Simulation summary

* Pt in Fm-3m, #225, phosphorus interstitial, lowest-energy site, P coordinated by 6 Pt: DFT (r2SCAN) (remark: run without spin, though r2SCAN would give the crystal moments; rough, from a coarse k-mesh) relaxation volume 20.5 Å³
* diamond cubic Si in Fd-3m, In on Si's site next to interstitial Ni, in its lowest form at each charge: DFT (r2SCAN) relaxation volume (charge 0) 16.8 Å³, slope of the formation energy with tensile biaxial strain in the (001) plane (charge 0, minimum over orientations) -153 meV/%, slope of the formation energy with tensile biaxial strain in the (001) plane (charge 0, maximum over orientations) -81 meV/%, slope of the formation energy with tensile strain under uniaxial stress along [110] (charge 0, minimum over orientations) -88 meV/%, slope of the formation energy with tensile strain under uniaxial stress along [110] (charge 0, maximum over orientations) 12 meV/%
* TiAl3 in I4/mmm, #139, interstitial argon diffusion, stable configuration: substitutional Ar plus the Al it ejects, evaluated at the highest-energy saddle for three-dimensional diffusion, 3 Al and 2 Ti around Ar, host Al shifted out of lattice positions: DFT (r2SCAN) (remark: rough, from a coarse k-mesh) relaxation volume 30.6 Å³
* zircon-type ZrSiO4, yttrium–yttrium defect pair (Y(Zr)–Y(Zr)), most stable configuration of each charge state: DD-r2SCAN (remark: not checked against measurements) relaxation volume (charge -1, Fermi level at the valence band top) 17.4 Å³, relaxation volume (charge -1, Fermi level at the conduction band bottom) 13.1 Å³
* 4H-SiC, beryllium–boron defect pair (Be(Si)–B(Si)), most stable configuration of each charge state: hybrid DFT (HSE06) (remark: the pair may not be bound; not checked against measurements) relaxation volume (charge -2, Fermi level at the valence band top) -5.9 Å³, relaxation volume (charge -2, Fermi level at the conduction band bottom) -6.7 Å³, slope of the formation energy with tensile biaxial strain in the (001) plane (charge -2, Fermi level at the valence band top) 222 meV/%, slope of the formation energy with tensile strain under uniaxial stress along [100] (charge -2, Fermi level at the valence band top, minimum over orientations) 76 meV/%, slope of the formation energy with tensile strain under uniaxial stress along [100] (charge -2, Fermi level at the valence band top, maximum over orientations) 94 meV/%
* monoclinic HfO2 in P21/c, Sn on Hf's site next to Sn on Hf's site, in its lowest form at each charge: DD-r2SCAN (remark: not checked against measurements) relaxation volume (charge +1, Fermi level at the valence band top) 0.8 Å³, relaxation volume (charge +1, Fermi level at the conduction band bottom) 2.0 Å³
* TiSi2 in Cmcm, #63, interstitial sulfur diffusion, kick-out of Si by S, highest saddle for diffusion within the (010) plane, S coordinated by 3 Si + 1 Ti, host Si relaxed off lattice sites: DFT (r2SCAN) (remark: rough, from a coarse k-mesh) relaxation volume 27.3 Å³
* zinc-blende GaAs in F-43m, O on As's site next to Zn on Ga's site, in its lowest form at each charge: DFT (r2SCAN) relaxation volume (charge 0) -17.0 Å³, slope of the formation energy with tensile biaxial strain in the (001) plane (charge 0) 88 meV/%, slope of the formation energy with tensile strain under uniaxial stress along [110] (charge 0, minimum over orientations) 15 meV/%, slope of the formation energy with tensile strain under uniaxial stress along [110] (charge 0, maximum over orientations) 71 meV/%
* α-Al2O3 in R-3c, N on O's site next to Y on Al's site, in its lowest form at each charge: hybrid DFT (HSE06) (remark: not checked against measurements) relaxation volume (charge 0) 15.4 Å³
* InP, hydrogen–silicon defect pair (H(i)–Si(In)), most stable configuration of each charge state: DD-r2SCAN (remark: the pair may not be bound) relaxation volume (charge +2, Fermi level at the valence band top) 0.2 Å³, relaxation volume (charge +2, Fermi level at the conduction band bottom) 28.3 Å³, slope of the formation energy with tensile biaxial strain in the (001) plane (charge +2, Fermi level at the valence band top, minimum over orientations) -28 meV/%, slope of the formation energy with tensile biaxial strain in the (001) plane (charge +2, Fermi level at the valence band top, maximum over orientations) 13 meV/%, slope of the formation energy with tensile strain under uniaxial stress along [110] (charge +2, Fermi level at the valence band top, minimum over orientations) -38 meV/%, slope of the formation energy with tensile strain under uniaxial stress along [110] (charge +2, Fermi level at the valence band top, maximum over orientations) 10 meV/%
* ZnSe, zinc-site copper, most stable configuration of each charge state: DD-r2SCAN (remark: not checked against measurements) relaxation volume (charge 0) -3.2 Å³, slope of the formation energy with tensile biaxial strain in the (001) plane (charge 0, minimum over orientations) -35 meV/%, slope of the formation energy with tensile biaxial strain in the (001) plane (charge 0, maximum over orientations) 34 meV/%, slope of the formation energy with tensile strain under uniaxial stress along [110] (charge 0, minimum over orientations) -18 meV/%, slope of the formation energy with tensile strain under uniaxial stress along [110] (charge 0, maximum over orientations) 17 meV/%
* alpha-quartz SiO2, silicon-site gold, most stable configuration of each charge state: hybrid DFT (HSE06) (remark: depends on the cell's size; not checked against measurements) relaxation volume (charge -1, Fermi level at the valence band top) 39.7 Å³, relaxation volume (charge -1, Fermi level at the conduction band bottom) 22.9 Å³, slope of the formation energy with tensile biaxial strain in the (001) plane (charge -1, Fermi level at the valence band top) -100 meV/%, slope of the formation energy with tensile strain under uniaxial stress along [100] (charge -1, Fermi level at the valence band top, minimum over orientations) -86 meV/%, slope of the formation energy with tensile strain under uniaxial stress along [100] (charge -1, Fermi level at the valence band top, maximum over orientations) 26 meV/%
* Ni3Al in Pm-3m, #221, I at a vacancy trap on the Al sublattice, I at a site neighboring 12 Ni: DFT (r2SCAN) (remark: run without spin, though r2SCAN would give the crystal moments; rough, from a coarse k-mesh) relaxation volume 8.5 Å³
* wurtzite GaN in P63mc, Cd on Ga's site next to interstitial Ga, in its lowest form at each charge: DFT (r2SCAN) (remark: not checked against measurements) relaxation volume (charge 0) 25.9 Å³, slope of the formation energy with tensile biaxial strain in the (001) plane (charge 0) -275 meV/%, slope of the formation energy with tensile strain under uniaxial stress along [100] (charge 0, minimum over orientations) -126 meV/%, slope of the formation energy with tensile strain under uniaxial stress along [100] (charge 0, maximum over orientations) -76 meV/%
* ZnO, hydrogen–silver defect pair (H(i)–Ag(Zn)), most stable configuration of each charge state: DD-r2SCAN (remark: not checked against measurements) relaxation volume (charge 0) 12.4 Å³, slope of the formation energy with tensile biaxial strain in the (001) plane (charge 0) -117 meV/%, slope of the formation energy with tensile strain under uniaxial stress along [100] (charge 0, minimum over orientations) -32 meV/%, slope of the formation energy with tensile strain under uniaxial stress along [100] (charge 0, maximum over orientations) -32 meV/%
* monoclinic ZrO2 in P21/c, interstitial Sb, in the lowest form on its migration path: hybrid DFT (HSE06) (remark: a rival form or path lies close; not checked against measurements) relaxation volume (charge -1, Fermi level at the valence band top) 20.5 Å³, relaxation volume (charge -1, Fermi level at the conduction band bottom) 21.1 Å³